formula, case, method, remark, result
amorphous indium-gallium oxide (2:1 In:Ga), "O atom (bonded to 2 In and 1 Ga at 1.90 to 2.21 Å), non-defective cell, melt-quench realization 3", LAK on r2SCAN geometries, such values missed their lab check; a learned potential made the glass, ¹⁷O quadrupolar coupling constant C_Q 4.24 MHz
amorphous In-Ga-Zn oxide (In:Ga:Zn = 1:3:6), "O atom (bonded to 1 In, 1 Ga and 2 Zn at 1.97 to 2.16 Å), defect-free, quenched sample 5", r2SCAN with semicore states, such values missed their lab check; a learned potential made the glass, ¹⁷O quadrupolar coupling constant C_Q 4.16 MHz
amorphous gallium-zinc oxide (2:1 Ga:Zn), "O atom (bonded to 3 Ga at 1.84 to 2.00 Å), non-defective cell, melt-quench realization 8", r2SCAN with semicore states, such values missed their lab check; a learned potential made the glass, ¹⁷O quadrupolar coupling constant C_Q 4.39 MHz
amorphous indium-gallium oxide (1:2 In:Ga), "O atom (bonded to 2 Ga; 3.90 Å from the defect) at an O vacancy (charge +2; the missing O was bonded to 1 In and 2 Ga; nearest metals Ga at 2.0 Å, Ga at 2.1 Å, In at 2.2 Å, Ga at 3.3 Å and Ga at 3.5 Å)", r2SCAN meta-GGA, such values missed their lab check; a learned potential made the glass, ¹⁷O quadrupolar coupling constant C_Q 4.53 MHz; quadrupolar asymmetry parameter ηQ 0.67
amorphous indium-zinc oxide (2:1 In:Zn), "O atom (bonded to 2 In and 2 Zn; 3.97 Å from the defect) at interstitial H (charge +1; as a hydroxyl; nearest metals Zn at 2.4 Å, In at 2.5 Å, In at 2.6 Å, In at 2.7 Å and Zn at 2.8 Å)", r2SCAN meta-GGA, such values missed their lab check; a learned potential made the glass, ¹⁷O quadrupolar coupling constant C_Q 2.42 MHz; quadrupolar asymmetry parameter ηQ 0.08
amorphous indium-zinc oxide (5:1 In:Zn), "O atom (bonded to 2 In and 1 Zn at 1.93 to 2.13 Å), non-defective cell, melt-quench realization 5", r2SCAN with semicore states, such values missed their lab check; a learned potential made the glass, ¹⁷O quadrupolar coupling constant C_Q 5.17 MHz
a-InGaZnO (In:Ga:Zn = 4:1:1), "O atom (bonded to 1 In, 1 Ga and 1 Zn; 3.75 Å from the defect) at an O vacancy (charge 0; the missing O was bonded to 2 In, 1 Ga and 1 Zn; nearest metals Zn at 1.7 Å, Ga at 1.7 Å, In at 2.4 Å, In at 2.4 Å and Ga at 3.3 Å)", LAK on r2SCAN geometries, such values missed their lab check; a learned potential made the glass, ¹⁷O quadrupolar coupling constant C_Q 4.69 MHz
amorphous indium-zinc oxide (1:5 In:Zn), "O atom (neighbours Zn at 1.91 Å (which has 4 O), Zn at 1.96 Å (4 O), Zn at 2.02 Å (4 O), Zn at 2.02 Å (3 O); 2.6 Å from the defect) at an O vacancy holding one H (charge -1; as H on metal; the missing O was bonded to 4 Zn; nearest metals Zn at 1.7 Å, Zn at 1.8 Å, Zn at 1.9 Å, Zn at 2.1 Å and Zn at 3.2 Å)", r2SCAN meta-GGA, "such values missed their lab check; a learned potential made the glass; it may ionize in a larger cell; metals trap two of the electrons, and in HSE06 such forms are almost never as stable as charge +1; the sign means little, as η is near 1", ¹⁷O quadrupolar coupling constant C_Q 2.41 MHz; quadrupolar asymmetry parameter ηQ 0.99
amorphous gallium-zinc oxide (1:1 Ga:Zn), "O atom (bonded to 1 Ga and 3 Zn at 1.85 to 2.16 Å), non-defective cell, melt-quench realization 8", r2SCAN with semicore states, such values missed their lab check; a learned potential made the glass, ¹⁷O quadrupolar coupling constant C_Q 2.77 MHz
non-crystalline In₂O₃, "O atom (bonded to 3 In at 2.05 to 2.07 Å), non-defective cell, melt-quench realization 5", LAK on r2SCAN geometries, such values missed their lab check; a learned potential made the glass, ¹⁷O quadrupolar coupling constant C_Q 5.88 MHz
amorphous gallium-zinc oxide (5:1 Ga:Zn), "O atom (bonded to 2 Ga and 1 Zn; 3.71 Å from the defect) at interstitial H (charge -1; as H on metal; nearest metals Ga at 1.7 Å, Ga at 1.9 Å, Ga at 2.7 Å, Ga at 3.3 Å and Ga at 3.4 Å)", HSE06 on r2SCAN geometries, such values missed their lab check; a learned potential made the glass; usually not the lowest form at this charge, ¹⁷O quadrupolar coupling constant C_Q 5.91 MHz
amorphous In-Ga-Zn oxide (In:Ga:Zn = 2:1:3), "O atom (bonded to 2 In and 2 Zn at 1.99 to 2.22 Å), defect-free, quenched sample 3", r2SCAN with semicore states, such values missed their lab check; a learned potential made the glass, ¹⁷O quadrupolar coupling constant C_Q -3.63 MHz